Computed values

r2SCAN gives a (221)-oriented surface of L12 Pt3Co a surface energy per unit area of 1.97 J/m^2.
r2SCAN gives a (110)-oriented surface of tetragonal cadmium silicon diphosphide (CdSiP2) (space group I-42d) a surface energy per unit area of 0.80 J/m^2.
r2SCAN predicts that a (11-20)-oriented surface of hexagonal Ta4ZrN6 (space group P6_322) has a surface energy per unit area of 2.44 J/m^2.
r2SCAN gives the (100) surface of pyrite-type MgSe2 (space group Pa-3) a surface energy per unit area of 0.39 J/m^2.
r2SCAN+rVV10 predicts that a (001)-oriented surface of tetragonal Ga20Au11K (space group P4/mmm) has a surface energy per unit area of 0.72 J/m^2.
r2SCAN+rVV10 gives a (101)-oriented surface of orthorhombic Sn4GaInK2 (space group P2_12_12_1) a surface energy per unit area of 0.63 J/m^2.
PBEsol predicts that a (100)-oriented surface of tetragonal Sn4As3Se (space group I4/mmm) has a surface energy per unit area of 0.37 J/m^2.
r2SCAN gives a (112)-oriented surface of tetragonal SnZnRu4WTi (space group P4/mmm) a surface energy per unit area of 2.31 J/m^2.
r2SCAN predicts that the (01-11) surface of YInN2 (space group P3m1) (remark: may be polar) has a surface energy per unit area of 1.39 J/m^2.
r2SCAN+rVV10 predicts that a (103)-oriented surface of tetragonal Ga6CdAs4Se4 (space group P-42m) has a surface energy per unit area of 0.76 J/m^2.
r2SCAN predicts that the (110) surface of Zn2Te7O16 (space group C2) has a surface energy per unit area of 0.26 J/m^2.
r2SCAN predicts that a (101)-oriented surface of orthorhombic Pt2Mo (space group Immm) has a surface energy per unit area of 2.14 J/m^2.
r2SCAN+U gives the (021) surface of K2ZnV2O7 (space group C2/c) a surface energy per unit area of 0.43 J/m^2.
r2SCAN predicts that a (10-10)-oriented surface of hexagonal Be5O2N2 (space group P6_3/mmc) has a surface energy per unit area of 1.47 J/m^2.
r2SCAN gives a (01-18)-oriented surface of rhombohedral Sn4As (space group R-3m) (remark: perhaps lowered by a distortion) a surface energy per unit area of 0.41 J/m^2.
r2SCAN predicts that a (103)-oriented surface of tetragonal SnZnBeGeAs4 (space group I-4) (remark: may be polar) has a surface energy per unit area of 0.90 J/m^2.